Computed values

rhombohedral ordered Hg2Se0.5S0.5 (space group R-3m) / r2SCAN / V/N: 23.9 Å3/atom
tetragonal BrCl5K2Te (space group I4mm) / PBEsol / V/N: 28.9 Å3/atom
hexagonal Fe6GaSi (space group P-6m2) / r2SCAN / mass per unit volume: 7.588 g/cc / average nearest-neighbor distance: 2.502 Å / length of lattice vector a: 5.111 Å / lattice parameter c: 4.187 Å / ⟨d⟩ from the Si site to its 12 NNs: 2.566 Å
monoclinic B2OTi3 (space group C2/m) / r2SCAN / bulk modulus: 202 GPa
tetragonal CdLa2O2P2Zn (space group P-4m2), fixed La2CdZnAs2O2 cell / BEEF-vdW / calculated Eg^dir: 1.073 eV
Rh3Ni3Ru2Al8 (space group P4/mmm), P4/mmm order with 83% unlike pairs / LDA (remark: doubtful: it includes the strain energy of another functional's geometry) / relative energy taking the P4/mmm atomic ordering with 50% unlike-species pairs as zero: 17.04 meV per atom
orthorhombic Br3CsPb (space group Cmcm), [100] axis strained uniaxially by +1% / HSE06 / length of lattice vector a: 4.579 Å / cell parameter along the b axis: 15.26 Å / lattice parameter c: 11.47 Å / mass per unit volume: 4.806 g/cc / average nearest-neighbor distance: 3.165 Å / shortest Pb nearest-neighbour distance: 3.016 Å; vs observed: unstrained Br3CsPb (orthorhombic, Pnma): density 4.87 g/cm³ (300 K)
orthorhombic B2CoFe (space group Amm2) / LDA / DOS near EF (about ±0.2 eV): 0.733 states/eV per atom / mean Fermi speed: 1.899 10⁵ m/s / spin polarisation in the vicinity of the Fermi level: -23.66 % / maximum atom-resolved spin moment: 0.676 μB